the reaction Ru(EtCp)(dmpd)* → Ru(dmpd)* + (EtCp)* on Ru(0001) precovered with 3.8 NH per nm², 1.59 nm² cell, dmpd: 2,4-dimethylpentadienyl
functional: RPBE//rev-vdW-DF2
remark: the saddle is mainly another motion than the bond's breaking; the reactant is unbound in this method, so this means little
activation barrier relative to the adsorbed reactant: 1.31 eV

dissociation of adsorbed CH3CCCCH2 into adsorbed CH3CCCCH and H on Mo(110)
functional: RPBE//rev-vdW-DF2
activation barrier relative to the adsorbed reactant: 0.56 eV